* surface decomposition of SiFI2* to SiI2* + F* on the Si termination of TaSi2(10-12): rev-vdW-DF2 F-Si separation at the saddle point for the dissociating bond 2.16 Å, magnitude of the TS imaginary frequency with the slab atoms held fixed 146 cm-1, Bader charge on the adsorbate in the transition state (net) -0.84 e, zero-point energy correction to the forward activation energy -0.03 eV